Computed values

When F⁺ fragment ion production via e⁻ + IrHF → IrH + F⁺ + 2e⁻ in the gas phase is calculated with PBE0-D3(BJ)//ωB97X-D3(BJ) (remark: not checked against measurements; a ground state's spin is unsure), the thermochemical onset at 0 K is 21.27 eV.
When the gas-phase dissociative electron attachment e⁻ + SiMe3(NEtMe) → SiMe3⁻ + NEtMe is calculated with PBE0-D3(BJ)//ωB97X-D3(BJ) (remark: not checked against measurements), the thermochemical onset at 0 K is 3.08 eV.